{"formula": "bilayer of α-In2Se3 (fourfold side up) on α-In2Se3 (fourfold side down) in AbBcA AcBbA stacking", "case": "sites lettered from the bottom, anions in capitals", "xc": "optB86b-vdW", "remark": "not checked against measurements; a layer's own planes slip at some shifts, so it may keep its form only by symmetry; sensitive to the choice of valence shells", "energy relative to AbBcA BaCcB stacking [meV per unit cell]": 112.10, "interlayer spacing between the facing atomic planes [Å]": 3.777}
{"formula": "Cu(111) with adsorbed GaI₃ and no other surface species or termination layer", "case": "coverage 1.14 per nm², intact", "xc": "r2SCAN+rVV10", "remark": "partly dissociated, with a bond stretched by over 18%; at best metastable, as a reacted form is lower in r2SCAN+rVV10", "deformation energy of the surface [eV]": 0.05, "deformation energy of the adsorbate [eV]": 3.27, "interaction energy of the deformed adsorbate and surface [eV]": -6.30, "nonlocal dispersion term of the adsorption energy [eV]": -0.79, "zero-point energy change on adsorption [eV]": -0.01, "highest harmonic wavenumber of the adsorbate [cm-1]": 116}
{"formula": "vapor-phase ligand metathesis of VOCl₃ with Zn(C₂H₅)₂ giving VO(C₂H₅)Cl₂ and Zn(C₂H₅)Cl", "xc": "transition-state theory with Eckart tunneling on r2SCAN-D4//ωB97X-D3(BJ)", "remark": "not checked against measurements", "log10 of the rate constant in cm³ molecule⁻¹ s⁻¹ (100 °C, high-pressure limit)": -16.4, "log10 of the rate constant in cm³ molecule⁻¹ s⁻¹ (200 °C, high-pressure limit)": -16.3, "log10 of the rate constant in cm³ molecule⁻¹ s⁻¹ (300 °C, high-pressure limit)": -16.1, "log10 of the rate constant in cm³ molecule⁻¹ s⁻¹ (400 °C, high-pressure limit)": -16.0}
{"formula": "vapor-phase ligand metathesis of Ni(CH₂CHCH₂)₂ with Al(CH₃)₃ giving Ni(CH₂CHCH₂)(CH₃) and Al(CH₂CHCH₂)(CH₃)₂", "xc": "ωB97X-D3(BJ)", "Ni-C distance (new bond in the first product) [Å]": 1.89, "Ni-C Mayer bond order (new bond in the first product)": 0.93, "Hirshfeld charge on the Ni in the first product [e]": 0.18, "Al-C distance (new bond in the second product) [Å]": 2.00, "Al-C Mayer bond order (new bond in the second product)": 1.48, "Hirshfeld charge on the Al in the second product [e]": 0.49}
{"formula": "Ta-doped ZnO (P63mc, 2.08% of Zn sites substituted, 8.8×10²⁰ cm⁻³)", "case": "periodic array of neutral dopants, at the undoped r2SCAN lattice, site symmetry 3m, no spin-orbit coupling", "xc": "HSE06 on r2SCAN geometries", "remark": "not checked against measurements; its carriers are neither clearly free nor bound", "band velocity relative to the undoped band's (corrected for the array's band folding, conduction band, at the level that one electron per dopant would reach)": 0.88, "spectral weight kept by the unfolded band (conduction band, at the level that one electron per dopant would reach) [%]": 75, "share of the band on Ta (conduction band, at the level that one electron per dopant would reach) [%]": 1.7, "share of the band on the replaced atom before doping (conduction band, at the level that one electron per dopant would reach) [%]": 1.0}
{"formula": "amorphous SiO₂ with a surface OH concentration of 4.1 × 10¹⁴ cm⁻²", "case": "etch step (*O)SiF3 + SF4(g) → *OSF3 + SiF4(g) (SF4 breaking the last Si-O back bond; once the site has reacted with 2 HF), at the Si that starts bonded to F at 1.56, F at 1.57, F at 1.57 and O at 1.60 Å, whose 1.60 Å bond breaks, 1.45 nm² cell", "xc": "HSE06-D3(BJ)//r2SCAN+rVV10 with a ωB97M-V cluster correction", "remark": "r2SCAN+rVV10 missed its lab check on barriers; one patch of a glass that a learned potential made; one site of one small amorphous model; the surface is metastable, as it has a lower form", "activation barrier (from the adsorbed state) [eV]": 0.61, "transition-state energy (relative to the separated reactants) [eV]": 0.19, "reverse barrier (from an intermediate) [eV]": 0.18}
{"formula": "conversion of adsorbed CH₃CH₂C(O)CHCHCHCH and adsorbed oxygen into adsorbed CH₃CHC(O)CHCHCHCH and adsorbed OH on Ir(111)", "xc": "rev-vdW-DF2", "remark": "this method missed its lab check; the barrier may be too low, as DFT didn't follow the whole path", "activation barrier from the separately adsorbed reactants [eV]": 0.85}
{"formula": "gaseous AlCl(SH)", "case": "name: chloro(sulfanyl)aluminium", "xc": "binary-encounter-Bethe (BEB) theory on Hartree-Fock orbitals with an ωB97M-V threshold", "remark": "not checked against measurements", "electron-impact ionization rate coefficient (Maxwellian electrons, kT = 2 eV) [m³/s]": 4.8e-16, "electron-impact ionization rate coefficient (Maxwellian electrons, kT = 3 eV) [m³/s]": 3.2e-15, "electron-impact ionization rate coefficient (Maxwellian electrons, kT = 5 eV) [m³/s]": 1.8e-14, "electron-impact ionization rate coefficient (Maxwellian electrons, kT = 10 eV) [m³/s]": 8.4e-14}